- RbK2LaF6 (R3): r²SCAN occupation n_4f per La atom 0.2, VBM-referenced center of mass of the occupied La 4f partial DOS -0.41 eV, occupation n_2p per F atom 5.7, VBM-referenced center of mass of the occupied F 2p partial DOS -0.55 eV
- La<sub>4</sub>CoGa (C2/c): r²SCAN occupation n_4s per Ga atom 1.2, Ga 4s-band center vs. E<sub>F</sub> (occupied states) -5.80 eV, occupation n_4p per Ga atom 2.1, Ga 4p-band center vs. E<sub>F</sub> (occupied states) -1.20 eV
- CrPS<sub>4</sub> (C2/m): r²SCAN+rVV10 occupation n_3d per Cr atom 4.8, VBM-referenced center of mass of the occupied Cr 3d partial DOS -2.45 eV, occupation n_3p per P atom 2.8, occupation n_3p per S atom 4.4, VBM-referenced center of mass of the occupied S 3p partial DOS -3.31 eV
- Li<sub>3</sub>PaGe<sub>2</sub>Se<sub>6</sub> (C2/m): r²SCAN occupation n_6d per Pa atom 2.8, occupation n_5f per Pa atom 1.6, VBM-referenced center of mass of the occupied Pa 5f partial DOS -1.54 eV, occupation n_4s per Ge atom 1.9, VBM-referenced center of mass of the occupied Ge 4s partial DOS -6.35 eV, occupation n_4p per Ge atom 1.8
- Ag3PdBr6Cl2 (C2/m): r²SCAN+rVV10 occupation n_3p per Cl atom 5.5, Cl 3p-band center vs. E<sub>F</sub> (occupied states) -2.42 eV
- CaLaAgSn (F-43m): r²SCAN occupation n_5s per Sn atom 1.5, Sn 5s-band center vs. E<sub>F</sub> (occupied states) -7.50 eV, occupation n_5p per Sn atom 3.4, Sn 5p-band center vs. E<sub>F</sub> (occupied states) -2.01 eV
- BaCu2In (P63/mmc): r²SCAN occupation n_5p per Ba atom 6.0, Ba 5p-band center vs. E<sub>F</sub> (occupied states) -14.08 eV, occupation n_3d per Cu atom 9.8, Cu 3d-band center vs. E<sub>F</sub> (occupied states) -2.99 eV, occupation n_5s per In atom 1.4, In 5s-band center vs. E<sub>F</sub> (occupied states) -5.94 eV
- NbVNiPt (Pmmm): r²SCAN occupation n_5d per Pt atom 8.8, Pt 5d-band center vs. E<sub>F</sub> (occupied states) -4.46 eV